DFT results

* CHC* → C2* + H* on the Si-terminated C54-TiSi<sub>2</sub>(111) surface: harmonic transition-state theory on r2SCAN+rVV10//rev-vdW-DF2 (remark: the same calculation in rev-vdW-DF2 missed its lab check on barriers; the surface itself rearranges) log10 k<sub>fwd</sub> (s⁻¹) at 200 °C 0.8, log10 k<sub>fwd</sub> (s⁻¹) at 300 °C 3.0, log10 k<sub>fwd</sub> (s⁻¹) at 400 °C 4.6, common logarithm of the rate constant of the back reaction in s⁻¹ per site, at 300 °C and unit coverages 5.8
* amorphous InGaZnO4 (cooled at 3 K/ps), Ga atom (bonded to 4 O; 2.37 Å from the defect) at interstitial H (charge -1; as a hydroxyl; nearest metals Ga at 2.4 Å, Zn at 2.5 Å, Zn at 2.9 Å, Zn at 2.9 Å and Ga at 3.1 Å): LAK on r2SCAN geometries (remark: such values missed their lab check; a learned potential made the glass; metals trap two of the electrons, and in HSE06 such forms are almost never as stable as charge +1) NQCC C_Q for Ga-71 -17.0 MHz
* Zr-substituted rutile TiO<sub>2</sub> (1 Zr_Ti per 8-f.u. cell), (110) film at -2% biaxial strain, space group Imm2, the ideal rutile cell's axes a ≤ b: LDA (remark: not checked against measurements; for one orientation of the dopants) cell parameter a 4.568 Å, unit-cell edge length b 4.568 Å, cell length c 2.901 Å, V/Z 30.26 Å³, maximum deviation of the cell angles from 90° 1.3 °
* zinc-blende GaP in F-43m, vacancy of Ga next to a vacancy of P, charge +2, spin 1, about Cs symmetry, nucleus: P with 3 Ga at 2.35 to 2.36 Å, 3.67 Å from the atom with the most spin, mean of 2 alike: HSE06 net spin within the atom's Voronoi cell 0.417 electrons, integrated s spin density inside the atomic PAW sphere 0.028 electrons, local p-channel spin population (PAW-sphere projection) 0.222 electrons
* amorphous mixed oxide of indium, gallium and zinc in the atomic proportions 4:2:3, H atom (neighbours Zn at 1.75 Å (which has 3 O), In at 1.96 Å (3 O); nearest O at 2.61 and 2.67 Å) at an O vacancy holding one H (charge 0; as H on metal; the missing O was bonded to 2 In and 1 Zn; nearest metals In at 1.8 Å, Zn at 2.0 Å, In at 2.2 Å, In at 3.5 Å and Ga at 3.5 Å): LAK on r2SCAN geometries (remark: a learned potential made the glass; it may ionize in a larger cell; this form is never the stable one in HSE06) local s spin magnetization inside the PAW sphere 0.091 electrons
* α-cristobalite SiO2(101) with 4.9 single silanols per nm², reaction O-SiMe3* + AlMe2(OiPr) → O-AlMe(OiPr)* + SiMe4 (inhibitor's displacement; following O-H* + SiMe3(NMe2) → O-SiMe3* + HNMe2; the grafted Si is bonded to one O of the surface), 1.63 nm² cell: r2SCAN+rVV10 Al–O distance for the bond formed in the reaction, in the product 1.71 Å
* H/ML-MoS<sub>2</sub> at 5.7 H per nm², removal of one surface atom as SH(g), in-plane supercell area: 1.40 nm2: RPBE//r2SCAN+rVV10 (remark: not checked against measurements; an upper bound; this coverage is unstable against its neighbours, or a lower structure was missed) minimum removal energy over the sites sampled, any ligands coming from the surface -0.43 eV
* P21/c phase of HfO<sub>2</sub>, on a (101) polar-phase template at -2% epitaxial strain, each phase in its own minimum-energy orientation: HSE06 on r2SCAN+rVV10 geometries (remark: not checked against measurements; the monoclinic phase is strongly distorted) energy relative to the polar o-phase (Pca2_1) film -15.9 meV per formula unit